First-principles data

| compound | space group | theory | computed band gap [eV] |
|---|---|---|---|
| Fe5Sn | P4/mmm | r2SCAN+SOC | 0.00 |
| Sn4C2TeSe | P-6m2 | MS1 | 0.00 |